We ran r2SCAN on Ti4Rh5Sn6 (space group R-3m) and found that its ΔHf is -0.6 eV per atom.
When K2Ca2CuO8C2 (space group Ccce) is calculated with r²SCAN linear response, the magnon band width W_mag (linear-response method) is 553 meV, the Weiss temperature from linear-response exchange parameters is -327 K and the magnon velocity from linear response is 164.8 km s⁻¹.
We ran PBE on ScGe (space group Pm-3m) and found that its ΔHf is -0.5 eV per atom.
We ran PBEsol on MnW3B4 (space group Imm2) and found that its calculated energy gap is 0.0 eV.